Relaxed structures from a DFT study of these cases:
- C on O's site with added H near the interface of amorphous Al2O3 on amorphous InGaZnO4
- C on O's site near the interface of amorphous Al2O3 on amorphous InGaZnO4

They can include metastable forms and reference structures, such as a clean host or a free molecule. Learned potentials proposed many of the starting structures, and made any amorphous part.

A periodic cell (Al52CGa20HIn20O157Zn20, charge +2, net moment 1 μB), relaxed in r2SCAN:
271
Lattice="11 0 0 0 11 0 0 0 25.6374" pbc="T T T"
O 7.575 9.486 0.235
O 0.283 9.927 0.247
Ga 8.304 3.751 0.32
In 2.581 3.947 0.513
O 5.689 7.19 0.646
Zn 6.985 0.265 0.713
Zn 3.575 0.541 0.701
In 9.415 9.094 1.039
Ga 5.701 5.309 1.069
O 8.967 5.33 1.092
In 3.577 7.505 1.107
O 5.874 3.251 1.178
In 10.947 6.15 1.169
O 1.4 7.728 1.156
O 3.849 5.379 1.351
O 9.104 2.663 1.615
O 3.115 2.191 1.683
Zn 0.003 2.908 1.657
O 3.316 9.882 1.705
O 0.434 0.982 1.755
Zn 1.447 9.647 1.843
O 0.934 4.494 2.187
O 5.825 0.294 2.388
O 8.764 10.639 2.414
O 9.628 7.551 2.528
Ga 5.773 2.131 2.559
O 6.394 5.589 2.861
Zn 8.436 5.826 2.936
Ga 10.335 0.331 3.052
O 4.286 7.723 3.109
Ga 2.854 2.027 3.47
Zn 8.848 2.916 3.499
O 0.349 9.738 3.478
In 4.236 9.902 3.576
O 1.034 6.73 3.746
O 7.145 2.144 3.813
O 4.599 2.714 3.891
Zn 4.974 4.723 3.937
Ga 1.325 4.887 3.976
Ga 10.695 7.981 3.971
In 7.353 10.918 4.085
O 1.622 3.022 4.337
O 9.368 4.581 4.253
Zn 2.862 7.129 4.281
In 6.026 7.344 4.294
O 2.916 0.446 4.436
O 10.085 1.483 4.463
O 5.99 9.411 4.533
O 3.2 5.204 4.562
O 7.931 6.929 4.979
Zn 1.497 10.11 5.02
O 2.934 8.849 5.149
Ga 5.828 2.468 5.431
O 8.759 10.026 5.395
O 6.197 4.295 5.51
Zn 0.149 2.923 5.633
O 10.674 8.146 5.78
O 6.644 0.906 5.9
O 0.855 4.881 5.923
In 8.27 5.031 5.938
O 5.055 6.863 6.138
In 9.747 0.511 6.404
In 2.816 4.062 6.363
O 4.247 2.362 6.537
Zn 2.875 0.912 6.606
In 8.661 8.245 6.563
Zn 0.289 6.524 6.706
O 0.755 10.723 6.699
O 9.809 2.571 7.039
In 3.862 8.309 6.955
O 1.605 2.428 7.091
O 4.11 10.456 7.307
Zn 5.662 5.421 7.356
O 9.405 6.323 7.357
O 1.75 7.663 7.602
In 6.364 10.819 7.604
O 7.454 4.433 7.792
O 7.029 8.812 7.764
Ga 0.8 9.271 7.84
O 4.015 4.527 7.992
O 8.45 0.385 8.081
Ga 4.523 2.728 8.428
O 6.15 1.835 8.547
In 8.143 2.55 8.461
O 10.125 9.033 8.627
In 0.338 2.928 8.705
Zn 8.594 5.518 8.988
O 4.143 8.359 9.087
Ga 3.85 10.312 9.191
O 3.42 1.275 9.339
O 5.924 6.148 9.258
O 1.949 9.762 9.292
O 9.553 3.822 9.57
Zn 2.279 7.555 9.557
In 6.288 8.176 9.615
O 10.877 1.15 9.7
O 5.7 10.381 9.752
In 9.301 10.864 9.909
O 1.802 3.733 9.965
Ga 10.039 7.873 10.118
Zn 1.473 0.305 10.232
O 8.362 7.061 10.202
O 4.734 3.388 10.253
Ga 4.776 5.227 10.342
O 0.534 6.865 10.341
Zn 6.146 1.283 10.477
O 8.097 1.525 10.537
Ga 3.061 2.564 10.808
O 3.215 6.299 10.81
O 9.821 9.368 11.281
In 1.287 5.185 11.447
In 9.302 2.899 11.554
O 2.084 1.249 11.724
Zn 7.564 6.297 11.9
Ga 4.186 7.572 11.899
O 5.863 8.485 11.914
O 3.309 9.319 11.871
O 5.528 5.893 12.002
O 5.199 1.154 12.104
O 0.03 3.701 12.25
O 3.17 3.741 12.318
O 8.193 4.545 12.335
Zn 5.018 10.307 12.329
O 10.012 1.263 12.899
Ga 0.885 1.318 13.1
Ga 9.78 8.915 13.068
O 8.267 7.751 13.181
Ga 2.187 9.251 13.323
C 3.935 3.457 13.397
O 0.571 8.241 13.356
Zn 4.398 5.426 13.533
O 3.501 7.194 13.545
Ga 5.524 2.234 13.562
O 0.975 5.533 13.581
Ga 6.657 8.444 13.752
O 7.341 2.491 13.934
Al 0.207 4.01 14.043
Al 7.997 4.121 14.011
O 6.197 10.189 14.034
O 1.398 10.786 14.002
O 1.203 2.596 14.33
H 3.33 3.409 14.296
O 9.49 9.944 14.537
Al 0.722 6.928 14.563
In 9.171 1.113 14.814
O 9.56 3.831 14.772
O 7.38 5.513 14.966
O 3.057 9.221 15.03
O 5.191 1.514 15.346
O 5.777 7.629 15.257
O 10.194 7.164 15.416
Al 3.659 7.543 15.388
O 4.16 5.71 15.504
Al 6.092 0.001 15.603
O 1.987 6.8 15.742
Al 1.931 10.429 15.735
Al 9.873 8.925 15.938
Al 5.847 5.756 15.967
Al 8.633 6.466 15.985
Al 1.404 2.524 16.137
O 3.052 3.441 16.074
O 0.668 4.301 16.1
O 7.75 0.325 16.181
Al 2.421 5.09 16.198
O 8.257 8.227 16.339
O 2.243 1.004 16.361
O 10.547 1.897 16.37
O 0.446 9.611 16.415
Al 4.583 2.746 16.529
Al 9.875 3.584 16.666
O 5.803 4.077 16.743
O 5.518 9.792 16.771
Al 6.584 8.307 16.933
O 8.909 5.117 17.105
O 8.126 2.747 17.2
O 3.956 7.695 17.318
O 6.696 6.451 17.378
Al 7.341 4.232 17.625
O 2.711 10.13 17.678
Al 7.896 1.111 17.782
O 2.503 5.264 17.947
Al 4.213 9.341 17.881
O 4.29 1.905 18.015
O 1.506 2.588 18.117
Al 0.953 9.563 18.149
Al 2.608 1.04 18.211
Al 2.764 6.916 18.421
O 10.288 3.506 18.513
O 1.376 7.934 18.62
O 6.491 0.526 18.676
O 9.34 0.792 18.746
Al 10.882 1.804 18.744
Al 1.156 4.32 18.716
O 6.8 8.554 18.707
O 10.213 9.086 18.685
O 0.887 0.218 18.863
O 0.09 5.734 18.919
Al 7.223 6.824 19.145
O 7.501 4.691 19.319
Al 9.45 5.026 19.29
Al 10.693 7.425 19.339
O 8.943 6.81 19.364
Al 5.114 1.482 19.546
O 4.575 9.335 19.653
Al 9.486 10.311 19.717
Al 6.4 9.976 19.837
O 3.32 0.838 19.95
O 3.492 6.753 20.016
O 5.977 6.378 20.325
O 1.884 4.26 20.401
O 0.449 1.929 20.505
O 6.001 2.788 20.483
O 8 10.22 20.566
Al 0.999 0.206 20.765
Al 6.174 4.612 20.794
Al 4.885 7.752 20.792
O 5.579 0.334 20.926
O 2.041 9.731 20.861
O 9.796 4.683 20.998
Al 3.747 10.4 21.018
Al 2.975 5.479 21.116
O 0.107 7.446 21.063
O 10.45 10.415 21.14
Al 1.32 3.003 21.532
O 6.252 8.758 21.468
O 4.407 4.567 21.652
Al 1.659 8.174 21.808
Al 6.62 1.65 21.851
Al 0.088 5.766 21.881
O 3.652 8.337 22.023
O 1.87 6.309 22.212
Al 7.613 9.622 22.183
O 8.277 2.345 22.277
O 7.198 4.864 22.305
Al 8.871 4.192 22.433
O 2.72 2.461 22.528
O 1.036 0.477 22.573
O 0.492 4.006 22.686
O 3.885 10.94 22.806
Al 4.168 3.372 22.941
Al 10.627 10.257 22.916
O 9.083 9.083 23.029
O 7.012 0.11 23.05
O 9.797 5.926 23.139
O 5.626 2.389 23.156
Al 2.499 0.869 23.349
O 0.785 8.868 23.304
O 5.034 6.476 23.552
Al 6.58 5.777 23.705
Al 4.159 7.949 23.654
Al 9.29 7.46 23.786
Al 5.371 10.855 23.783
Al 8.718 1.721 23.894
O 10.022 0.548 24.219
O 9.335 3.538 24.227
O 7.586 7.173 24.207
O 5.38 9.145 24.27
Al 0.113 3.96 24.367
O 4.075 3.488 24.708
O 2.854 8.079 24.803
O 2.17 0.544 25.006
Al 5.732 2.66 25.037
Al 1.061 8.403 25.033
O 6.694 4.619 25.087
O 7.52 1.965 25.205
O 1.015 5.177 25.236
O 10.284 7.668 25.248
Al 6.566 8.231 25.214
O 5.222 0.826 25.276
O 0.624 2.601 25.371
Al 0.463 0.764 25.523

A periodic cell (Al52CGa20HIn20O157Zn20, charge +3), relaxed in r2SCAN:
271
Lattice="11 0 0 0 11 0 0 0 25.6374" pbc="T T T"
O 7.583 9.486 0.24
Ga 8.312 3.765 0.313
O 0.291 9.929 0.263
In 2.601 3.964 0.489
Zn 6.981 0.267 0.696
Zn 3.569 0.544 0.683
O 5.703 7.191 0.654
Ga 5.714 5.312 1.07
O 8.975 5.345 1.104
In 3.586 7.513 1.095
In 9.42 9.1 1.056
O 5.889 3.252 1.176
In 10.951 6.161 1.169
O 1.405 7.727 1.166
O 3.861 5.38 1.368
O 3.119 2.218 1.643
O 9.104 2.677 1.613
Zn 0.006 2.925 1.64
O 3.339 9.837 1.625
O 0.441 1 1.759
Zn 1.464 9.648 1.86
O 0.925 4.51 2.21
O 5.831 0.304 2.376
O 8.775 10.644 2.445
Ga 5.766 2.14 2.562
O 9.636 7.576 2.572
O 6.397 5.593 2.876
Zn 8.447 5.849 2.942
Ga 10.348 0.347 3.059
O 4.271 7.726 3.118
Ga 2.831 2.05 3.426
Zn 8.813 2.923 3.483
O 0.377 9.771 3.515
In 4.266 9.914 3.502
O 7.121 2.141 3.843
O 1.014 6.762 3.809
O 4.576 2.736 3.883
Zn 4.938 4.742 3.911
Ga 1.329 4.915 3.982
Ga 10.706 8.043 4.016
In 7.343 10.939 4.099
O 2.935 0.418 4.219
O 9.332 4.571 4.28
Zn 2.84 7.182 4.299
In 6.008 7.352 4.292
O 1.655 3.042 4.388
O 10.083 1.502 4.475
O 5.995 9.417 4.516
O 3.186 5.246 4.595
O 7.907 6.943 5.005
Zn 1.59 10.259 5.008
O 2.935 8.892 5.177
Ga 5.735 2.463 5.442
O 8.735 10.056 5.433
O 6.113 4.293 5.534
Zn 0.074 2.98 5.596
O 6.571 0.923 5.941
O 0.815 4.886 5.923
In 8.201 5.031 5.933
O 10.659 8.201 5.853
O 5.062 6.897 6.169
In 2.777 4.045 6.345
In 9.726 0.545 6.417
O 4.151 2.34 6.581
In 8.605 8.269 6.576
Zn 0.226 6.511 6.693
O 0.786 10.779 6.721
Zn 2.714 0.936 7.044
O 9.732 2.606 7.036
In 3.838 8.322 6.965
O 1.505 2.504 7.164
Zn 5.606 5.417 7.34
O 9.346 6.338 7.371
O 4.056 10.448 7.419
O 1.727 7.639 7.592
In 6.278 10.85 7.647
Ga 0.729 9.221 7.731
O 7.389 4.434 7.79
O 6.986 8.861 7.807
O 8.384 0.428 8.09
O 3.958 4.534 8.05
In 8.061 2.564 8.46
Ga 4.452 2.748 8.457
O 6.058 1.875 8.647
O 10.062 9.082 8.584
In 0.203 2.998 8.701
Zn 8.508 5.533 8.981
O 4.114 8.301 9.138
O 3.254 1.304 9.263
O 5.87 6.114 9.269
O 1.876 9.729 9.281
Ga 3.788 10.213 9.301
Zn 2.194 7.558 9.536
O 9.456 3.851 9.592
In 6.272 8.149 9.621
O 10.813 1.213 9.745
O 5.61 10.401 9.848
In 9.246 10.898 9.911
O 1.649 3.83 10.016
Ga 9.926 7.924 10.062
Zn 1.381 0.278 10.196
O 8.27 7.08 10.194
Ga 4.625 5.243 10.274
O 0.411 6.91 10.273
O 4.492 3.395 10.383
Zn 6.088 1.298 10.546
O 8.033 1.532 10.555
Ga 2.837 2.589 10.703
O 3.088 6.301 10.825
O 9.766 9.383 11.264
In 1.07 5.308 11.424
In 9.248 2.885 11.561
O 2.021 1.286 11.691
Ga 4.179 7.591 11.833
O 3.351 9.372 11.799
Zn 7.47 6.267 11.889
O 5.889 8.444 11.924
O 5.396 5.873 11.974
O 5.267 1.159 12.239
O 10.908 3.801 12.271
O 8.06 4.5 12.319
Zn 5.091 10.286 12.329
O 9.971 1.218 12.86
O 3.296 3.764 12.856
Ga 9.793 8.872 13.044
Ga 0.817 1.217 13.08
O 8.288 7.694 13.164
O 0.588 8.203 13.298
Ga 2.261 9.171 13.3
Zn 4.149 5.45 13.402
O 3.406 7.315 13.484
C 3.844 2.874 13.56
O 1.071 5.515 13.571
Ga 5.707 2.117 13.749
H 3.224 1.995 13.773
Ga 6.697 8.403 13.764
O 1.441 10.726 13.949
O 7.483 2.455 14.016
Al 8.036 4.134 14.015
Al 0.229 4.017 14.055
O 6.274 10.156 14.059
O 1.128 2.528 14.267
Al 0.762 6.923 14.542
O 9.515 9.9 14.517
In 9.196 1.048 14.816
O 9.59 3.922 14.783
O 7.398 5.514 14.943
O 3.118 9.233 15.027
O 5.768 7.593 15.232
O 4.173 5.672 15.338
O 10.235 7.147 15.394
Al 3.69 7.547 15.366
O 5.305 1.408 15.462
O 2.029 6.784 15.717
Al 1.962 10.402 15.709
Al 6.179 10.893 15.671
O 3.133 3.385 15.8
Al 5.847 5.742 15.898
Al 8.682 6.429 15.944
Al 9.889 8.901 15.941
O 0.742 4.269 16.014
Al 1.409 2.488 16.066
Al 2.47 5.043 16.095
O 7.832 0.249 16.223
O 2.273 0.988 16.306
O 10.544 1.889 16.32
O 8.267 8.174 16.308
O 0.472 9.597 16.382
Al 4.611 2.721 16.499
Al 9.853 3.557 16.654
O 5.806 4.067 16.676
O 5.553 9.704 16.794
Al 6.61 8.231 16.96
O 8.927 5.108 17.096
O 8.117 2.748 17.188
O 3.974 7.641 17.282
O 6.677 6.393 17.366
Al 7.33 4.255 17.602
O 2.738 10.115 17.642
Al 7.914 1.11 17.792
O 2.562 5.19 17.854
Al 4.216 9.285 17.872
O 4.276 1.955 18.007
O 1.531 2.575 18.038
Al 0.98 9.544 18.121
Al 2.627 1.025 18.179
Al 2.773 6.853 18.371
O 10.316 3.485 18.475
O 6.485 0.514 18.641
O 1.403 7.906 18.565
O 10.235 9.07 18.645
O 9.363 0.787 18.741
Al 10.908 1.786 18.73
Al 1.203 4.292 18.678
O 6.837 8.501 18.717
O 0.914 0.206 18.824
O 0.139 5.708 18.881
Al 7.25 6.767 19.155
O 7.513 4.691 19.301
Al 9.486 5.007 19.263
O 8.98 6.784 19.329
Al 10.725 7.403 19.305
Al 5.122 1.476 19.525
O 4.589 9.302 19.632
Al 9.5 10.288 19.695
Al 6.41 9.946 19.823
O 3.339 0.817 19.912
O 3.502 6.716 19.97
O 5.989 6.355 20.329
O 1.918 4.231 20.363
O 0.489 1.918 20.468
O 6.019 2.772 20.468
O 8.011 10.208 20.542
Al 1.021 0.188 20.741
Al 6.177 4.593 20.799
Al 4.893 7.728 20.774
O 2.064 9.715 20.837
O 5.585 0.316 20.898
O 9.815 4.672 20.975
O 0.132 7.436 21.028
Al 3.77 10.392 20.995
Al 2.989 5.462 21.094
O 10.472 10.396 21.109
O 6.258 8.747 21.449
Al 1.339 2.993 21.515
O 4.419 4.555 21.64
Al 6.632 1.632 21.843
Al 1.675 8.161 21.796
Al 0.098 5.763 21.865
O 3.659 8.296 22.006
O 1.879 6.287 22.187
Al 7.62 9.611 22.165
O 8.292 2.333 22.268
O 7.213 4.853 22.3
Al 8.885 4.182 22.415
O 1.046 0.47 22.543
O 2.736 2.451 22.515
O 0.503 3.995 22.668
O 3.892 10.923 22.786
Al 4.182 3.364 22.932
Al 10.638 10.252 22.895
O 7.008 0.094 23.029
O 9.094 9.08 23.009
O 5.639 2.383 23.143
O 9.812 5.931 23.12
Al 2.507 0.856 23.33
O 0.792 8.861 23.293
O 5.047 6.456 23.558
Al 4.165 7.926 23.646
Al 6.599 5.772 23.701
Al 9.302 7.462 23.78
Al 5.373 10.838 23.773
Al 8.738 1.726 23.891
O 10.038 0.543 24.204
O 9.344 3.544 24.217
O 7.599 7.173 24.201
O 5.382 9.129 24.263
Al 0.124 3.957 24.354
O 4.096 3.495 24.696
O 2.849 8.049 24.786
O 2.168 0.541 24.986
Al 5.745 2.653 25.028
Al 1.067 8.406 25.032
O 6.715 4.621 25.09
O 7.532 1.961 25.195
O 1.02 5.172 25.238
Al 6.577 8.227 25.212
O 5.225 0.821 25.261
O 10.288 7.673 25.25
O 0.621 2.6 25.365
Al 0.468 0.763 25.519

A periodic cell (Al52CGa20HIn20O157Zn20, charge +3), relaxed in r2SCAN:
271
Lattice="11 0 0 0 11 0 0 0 25.6374" pbc="T T T"
O 7.584 9.485 0.229
Ga 8.327 3.746 0.312
O 0.291 9.925 0.263
In 2.606 3.947 0.502
Zn 7.021 0.267 0.745
Zn 3.599 0.519 0.698
O 5.701 7.188 0.659
In 9.415 9.093 1.042
Ga 5.721 5.304 1.065
O 8.984 5.329 1.086
In 3.59 7.495 1.119
O 5.892 3.251 1.174
In 10.953 6.155 1.166
O 1.41 7.722 1.179
O 3.869 5.363 1.388
O 9.118 2.665 1.623
O 3.136 2.185 1.669
Zn 0.014 2.92 1.655
O 3.292 9.879 1.719
O 0.441 0.989 1.766
Zn 1.425 9.633 1.874
O 0.93 4.513 2.188
O 5.787 0.293 2.397
O 8.709 10.667 2.398
Ga 5.709 2.133 2.544
O 9.579 7.568 2.552
O 6.388 5.605 2.87
Zn 8.419 5.833 2.91
Ga 10.284 0.363 3.021
O 4.259 7.722 3.132
Ga 2.812 2.046 3.447
Zn 8.785 2.939 3.485
O 0.275 9.751 3.481
In 4.2 9.912 3.585
O 7.087 2.158 3.806
O 0.949 6.746 3.786
O 4.55 2.748 3.876
Zn 4.899 4.761 3.889
Ga 1.27 4.902 3.98
Ga 10.621 8.009 4.016
In 7.299 10.938 4.089
Zn 2.787 7.155 4.25
O 1.576 3.03 4.318
O 9.308 4.595 4.26
In 6.003 7.36 4.304
O 2.878 0.473 4.43
O 10.015 1.486 4.455
O 3.136 5.232 4.58
O 5.937 9.433 4.574
O 7.892 6.971 5.036
Zn 1.442 10.178 4.988
O 2.85 8.874 5.129
Ga 5.779 2.509 5.402
O 8.67 10.017 5.42
O 6.124 4.337 5.493
Zn 0.074 2.91 5.583
O 10.619 8.167 5.846
O 6.618 0.969 5.924
O 0.772 4.861 5.918
In 8.198 5.05 5.934
O 5.026 6.887 6.15
In 9.651 0.52 6.393
In 2.735 4.07 6.36
O 4.188 2.394 6.511
Zn 2.812 0.944 6.556
In 8.585 8.262 6.63
Zn 0.2 6.483 6.716
O 0.653 10.729 6.67
In 3.77 8.293 6.917
O 1.517 2.418 7.048
O 9.711 2.58 7.013
O 4.064 10.469 7.246
Zn 5.579 5.407 7.329
O 9.326 6.319 7.396
O 1.686 7.619 7.578
In 6.261 10.857 7.594
Ga 0.659 9.192 7.697
O 7.362 4.432 7.781
O 6.966 8.887 7.859
O 3.933 4.526 8.022
O 8.346 0.419 8.094
In 8.038 2.557 8.448
Ga 4.41 2.726 8.401
O 6.039 1.859 8.58
In 0.191 2.896 8.631
O 10.003 9.026 8.578
Zn 8.487 5.5 9.009
O 4.064 8.373 9.038
Ga 3.683 10.332 9.087
O 3.273 1.302 9.207
O 1.827 9.743 9.184
O 5.826 6.116 9.256
O 9.424 3.789 9.575
Zn 2.204 7.596 9.555
In 6.173 8.136 9.615
O 10.718 1.179 9.757
O 1.614 3.758 9.871
O 5.451 10.448 9.857
In 9.147 10.858 9.925
Ga 9.921 7.876 10.077
Zn 1.22 0.153 10.223
O 8.254 7.045 10.231
O 4.524 3.343 10.325
Ga 4.649 5.205 10.316
O 0.433 6.894 10.286
Zn 5.988 1.462 10.513
O 7.951 1.494 10.61
Ga 2.777 2.513 10.641
O 3.117 6.283 10.794
O 9.789 9.369 11.257
In 1.14 5.234 11.378
O 2.027 1.119 11.626
In 9.261 2.827 11.555
O 3.155 9.19 11.764
Zn 4.762 10.304 11.807
Ga 4.152 7.497 11.932
O 5.434 5.923 11.991
Zn 7.503 6.255 11.975
O 5.767 8.58 12.006
O 5.186 1.109 12.227
O 2.76 3.675 12.248
O 10.934 3.74 12.23
O 8.048 4.444 12.358
O 10.049 1.185 12.872
Ga 0.899 1.228 13.073
Ga 9.779 8.883 13.052
C 3.587 3.598 13.187
O 8.209 7.799 13.163
O 0.565 8.206 13.329
Ga 2.2 9.175 13.338
H 3.825 2.568 13.491
O 0.987 5.516 13.541
Zn 4.274 5.359 13.574
O 3.446 7.187 13.572
Ga 6.151 1.252 13.724
Ga 6.635 8.592 13.757
O 7.624 2.285 13.989
Al 0.223 3.995 14.016
Al 8.028 4.035 14.046
O 1.453 10.743 14
O 6.462 10.403 14.239
O 1.197 2.55 14.264
Al 0.755 6.897 14.543
O 9.54 9.9 14.539
O 9.605 3.863 14.791
In 9.341 1.028 14.871
O 7.425 5.477 14.955
O 3.116 9.213 15.025
O 5.83 7.686 15.241
O 10.234 7.15 15.394
Al 3.686 7.54 15.412
O 5.391 1.448 15.453
O 4.223 5.748 15.526
O 2.013 6.775 15.733
Al 2 10.414 15.74
O 3.15 3.43 15.857
Al 5.906 5.756 15.941
O 0.748 4.272 16.049
Al 8.693 6.441 15.957
Al 9.918 8.901 15.956
Al 6.277 10.98 15.966
Al 1.481 2.516 16.071
Al 2.491 5.066 16.151
O 2.327 1.006 16.319
O 7.972 0.257 16.35
O 10.625 1.895 16.374
O 8.309 8.188 16.36
O 0.493 9.612 16.409
Al 4.652 2.759 16.467
Al 9.944 3.59 16.665
O 5.875 4.07 16.691
O 5.562 9.707 16.872
Al 6.646 8.245 16.979
O 8.976 5.126 17.109
O 8.196 2.769 17.218
O 3.967 7.666 17.326
O 6.725 6.418 17.383
Al 7.391 4.26 17.617
O 2.759 10.132 17.65
Al 8.018 1.163 17.875
O 2.573 5.214 17.906
Al 4.215 9.286 17.927
O 4.343 1.954 17.974
O 1.59 2.591 18.076
Al 0.999 9.567 18.144
Al 2.678 1.051 18.181
Al 2.784 6.87 18.416
O 10.378 3.512 18.503
O 6.536 0.539 18.619
O 1.429 7.938 18.613
Al 1.227 4.307 18.713
O 6.866 8.51 18.745
O 10.262 9.094 18.681
O 9.43 0.836 18.841
Al 10.977 1.81 18.753
O 0.959 0.22 18.857
O 0.173 5.737 18.919
Al 7.284 6.782 19.18
O 7.55 4.711 19.315
Al 9.525 5.029 19.284
Al 10.752 7.428 19.342
O 9.011 6.803 19.368
Al 5.168 1.499 19.51
O 4.617 9.316 19.672
Al 9.538 10.305 19.735
Al 6.444 9.946 19.844
O 3.406 0.844 19.9
O 3.528 6.733 20.007
O 1.944 4.249 20.397
O 6.017 6.369 20.35
O 0.533 1.927 20.501
O 6.054 2.788 20.47
O 8.041 10.22 20.564
Al 1.043 0.198 20.775
Al 6.207 4.606 20.808
Al 4.918 7.739 20.808
O 5.636 0.336 20.892
O 2.111 9.747 20.872
O 9.847 4.678 20.993
Al 3.811 10.435 21.002
Al 3.017 5.475 21.125
O 0.164 7.453 21.064
O 10.505 10.394 21.148
Al 1.373 3.007 21.541
O 6.285 8.76 21.477
O 4.449 4.561 21.66
Al 6.658 1.646 21.849
Al 1.713 8.175 21.819
Al 0.129 5.77 21.886
O 3.678 8.29 22.039
O 1.905 6.295 22.22
Al 7.651 9.621 22.187
O 8.316 2.338 22.275
O 7.241 4.856 22.31
Al 8.915 4.186 22.428
O 2.764 2.451 22.532
O 1.07 0.477 22.58
O 0.529 4.001 22.689
O 3.934 10.944 22.793
Al 4.206 3.369 22.946
Al 10.667 10.252 22.927
O 7.04 0.106 23.048
O 9.119 9.081 23.033
O 9.831 5.927 23.134
O 5.664 2.389 23.154
O 0.826 8.867 23.316
Al 2.538 0.858 23.352
O 5.067 6.457 23.581
Al 6.619 5.768 23.709
Al 4.18 7.923 23.673
Al 9.316 7.457 23.788
Al 5.407 10.841 23.792
Al 8.749 1.717 23.896
O 10.055 0.546 24.223
O 9.368 3.534 24.227
O 7.614 7.17 24.214
O 5.393 9.132 24.275
Al 0.145 3.956 24.369
O 4.108 3.488 24.711
O 2.873 8.059 24.822
O 2.194 0.527 25.007
Al 5.762 2.65 25.036
Al 1.083 8.402 25.047
O 6.727 4.615 25.093
O 7.55 1.961 25.207
O 1.04 5.178 25.24
Al 6.581 8.22 25.217
O 5.25 0.819 25.281
O 10.304 7.667 25.256
O 0.658 2.601 25.38
Al 0.49 0.762 25.527
